Computed values

compound & space group & system & method & theoretical lowest direct bandgap [eV] \\
\hline
Cs$_{5}$AgCl$_{4}$ & I4/mmm, #139 & lattice fixed to that of Cs$_{5}$AgBr$_{4}$ & DSH & 2.872 \\
InAsS$_{3}$ & C2/m, #12 & - & rVV10 & 1.157 \\